Computed values

LaScPd2Ga2 (P-3m1), (10-10) surface, 15.4 Å film | HSE03+SOC | density of states within about 0.2 eV of the Fermi energy: 0.629 states/eV per atom
NaBeP (sodium beryllium phosphide) (P-6m2) | GGA-PBEsol | average volume per atom: 17.2 Å³ per atom
modified spinel Mg2SiO4, Cr-for-Si substitution (Cr_Si), 1 in 4 | r²SCAN | energy of substitution: 3.44 eV
UAsTe (100) (P4/nmm), 10.2 Å film | GGA-PBEsol | magnetic moment per atom: 0.62 μ_B/atom